Computed values

## W on Ga's site with added H near the interface of amorphous SiO2 on amorphous InGaZnO4 (model 2), 6.8 Å into the amorphous InGaZnO4 from interface 1
HISS results
remark: one site in one model; includes a wider rearrangement of the stack; an unsure charge correction; not checked against measurements
binding energy Eb referenced to an isolated H atom, positive for a bound state, for the Fermi level at the valence band maximum of amorphous InGaZnO4: 6.51 eV
energy released on binding a free H atom, with the Fermi level at mid-gap of amorphous InGaZnO4: 4.73 eV
hydrogen binding energy (positive when bound, relative to the free atom) for EF at the bottom of the conduction band of amorphous InGaZnO4: 2.96 eV